First-principles data

pair of bare Mo(110) and, as its reference, amorphous TiO₂ with 4.1 OH/nm², initial uptake of MoCl5 after the inhibitor 3-hexyne (100 Pa; a full layer wherever it stays), precursor pressure of 10 Pa | transition-state theory on rev-vdW-DF2//r2SCAN+rVV10 (no better than guessing on published processes) (remark: this method missed its lab check on sticking probabilities; first steps on ideal surfaces, not a film's selectivity; one patch of a glass that a learned potential made; the limits are for a further step that takes 1 s or no time; this approach missed its lab check on selectivity; uptake on Mo(110) is rough; uptake on TiO2 is rough) | lower limit of the common logarithm of the Mo(110)-to-TiO₂ uptake-rate ratio at 250 °C -2.7 | lower limit of the common logarithm of the Mo(110)-to-TiO₂ uptake-rate ratio at 400 °C -6.3 | lower limit of the common logarithm of the Mo(110)-to-TiO₂ uptake-rate ratio at 550 °C -8.3 | orders of magnitude by which uptake on Mo(110) is faster than on TiO₂ at 250 °C, upper limit 0.1 | orders of magnitude by which uptake on Mo(110) is faster than on TiO₂ at 400 °C, upper limit 0.4 | orders of magnitude by which uptake on Mo(110) is faster than on TiO₂ at 550 °C, upper limit 0.5